Simulation summary

At the HSE06@PBE level, a sheet of ZrSe2 shows an electron affinity of 4.70 eV.
According to PET-OMAD-S (machine-learned potential), Ti3CN2 (No. 71) has a bulk modulus of 274 GPa.
According to PBEsol, a (0001)-oriented surface of TiOF (No. 166) (5.8 Å film) has a magnetic moment of 0.33 μB/atom.
According to LAK, a neutral Ir vacancy (VIr) in IrPdGe (No. 129) (24-atom cell) has a density of states within about 0.4 eV of the Fermi level of 0.524 states/eV per atom.
At the PBE+D3(BJ) level, a sheet of Pt3SSe5 (No. 8) (1 layer) shows a mean distance to the nearest neighbour of 2.475 Å, a height between the outermost atoms of 2.762 Å, a lattice constant a of 3.675 Å and a lattice constant b of 19.10 Å.
According to LDA, N substituting for B (site 2 of 4) in WMoB4 (R3m) (1 in 16) has a lattice constant a of 2.953 Å, a lattice constant c of 21.10 Å, a mean distance from the doped site to its 3 nearest neighbours of 1.664 Å and a change in volume per atom of -0.325 %.
According to r2SCAN, a neutral Ti-on-Hf antisite (TiHf) in Ti2HfCN2 (No. 44) (30-atom cell, from the pure elements) has a formation energy of 0.13 eV.
According to PBEsol+D3(BJ), a sheet of alpha-Bi2Se3 (3 layers) has a cleavage energy of 0.76 J/m2.
According to PBE+D3, a neutral N vacancy (VN) (site 2 of 2) in β-Si3N4 (28-atom cell) (remark: doubtful) has a net spin moment of the cell of 0.475 μB and a largest spin moment on one atom of 0.033 μB.
According to GLLB-SC, zincblende CdSe (No. 216) has a calculated band gap of 1.38 eV. Measurements on CdSe (F-43m) find a band gap of 1.7 eV (zincblende, 300 K).
At the PBEsol level, a (100)-oriented surface of Sc2O3 (No. 12) (16.9 Å film) shows a surface energy of 1.06 J/m2.
According to PBEsol, a neutral Al vacancy (VAl) (site 3 of 3) in ordered Ga0.5Al0.5P (No. 8) (36-atom cell) has a net spin moment of the cell of 1.073 μB and a largest spin moment on one atom of 0.160 μB.
At the PBE+D3(BJ) level, a sheet of BiSbI6 (No. 146) (2 layers) shows a cleavage energy of 0.22 J/m2.
According to optB86b-vdW, the (100) surface of WGe2 (I4/mmm) (8.4 Å film) has a work function of 4.85 eV.
According to LDA, a (110)-oriented surface of ordered Sr0.5Ca0.5Te (No. 123) (19.4 Å film) (remark: doubtful: it includes the strain energy of another functional's geometry) has a surface energy of 0.39 J/m2.
At the PBEsol level, a (0001)-oriented surface of Mn3Ir (No. 194) (4.0 Å film) (remark: doubtful) shows a density of states within about 0.2 eV of the Fermi level of 1.118 states/eV per atom.
At the PET-MAD-S 1.6 (machine-learned potential) level, a (0001)-oriented surface of trigonal Te (No. 154) (9.9 Å film) shows a surface energy of 0.43 J/m2.
According to MACE-MPA-0 (machine-learned potential), Al4PSb2As (I-4) has a shear modulus (Hill average) of 32.29 GPa, a Young's modulus (Hill average) of 83.30 GPa, a highest zone-centre vibration of the computed cell of 369.7 cm⁻¹, an energy of mixing from Al4PAs3 and Al4PSb3 in the I-42m structure of 7.249 meV/atom, a Poisson's ratio (Hill average) of 0.290 and a Vickers hardness (empirical estimate) of 4.876 GPa.
At the PBEsol level, a B dopant on a Si site (BSi) in sinoite (Si2N2O) (1 in 12) shows a calculated widest gap near the Fermi level of 4.803 eV and a calculated gap between filled and empty levels of 0.000 eV.
According to PBE, a neutral W vacancy (VW) (site 2 of 2) in ordered W0.75Mo0.25Si2 (No. 65) (36-atom cell, from the pure elements) has a formation energy of 3.04 eV.
At the PBE level, a neutral Nb-on-Ge antisite (NbGe) in A15 Nb3Ge (No. 223) (32-atom cell, Ge-rich) shows a formation energy of 0.99 eV.
At the PBEsol level, a (110)-oriented surface of CaAl2C2 (No. 10) (10.0 Å film) shows a density of states within about 0.2 eV of the Fermi level of 0.212 states/eV per atom.
According to PBE+D4, ordered K2Se2.5S0.5 (No. 8) has an electron effective mass of 0.45 m_e.
According to PBE, the (001) surface of Ni3Al4 (C2/m) (13.7 Å film) has a surface energy of 1.39 J/m2.
At the PBEsol level, a (11-20)-oriented surface of AgInGe2O6 (No. 148) (10.4 Å film) shows a surface energy of 0.47 J/m2.
At the LDA level, a sheet of TaMoSe4 (No. 12) (1 layer) shows a work function of 5.73 eV.
According to PBE+D3(BJ), a sheet of Sb2Se3 (No. 62) (1 layer) has a cleavage energy of 0.55 J/m2.
According to PBEsol, a (11-20)-oriented surface of Li4PCl (No. 166) (10.5 Å film) has a surface energy of 0.42 J/m2.
According to PBEsol, ordered Ta0.5Nb0.5N (No. 174) (remark: doubtful) has a density of states within about 0.4 eV of the Fermi level of 0.132 states/eV per atom.
According to PBE, CuCoAl2 (No. 123) has a density of states within about 0.4 eV of the Fermi level of 0.428 states/eV per atom.
At the PBE level, ordered Na2FeZn0.5Cd0.5As2 (No. 121) (remark: not the ground state) shows a density of states within about 0.4 eV of the Fermi level of 0.617 states/eV per atom, a spin polarisation near the Fermi level of -63.08 % and a largest spin moment on one atom of 2.707 μB.
At the PBE level, a neutral S vacancy (VS) in B1 YS (32-atom cell, Y-rich) (remark: doubtful) shows a formation energy of -0.16 eV.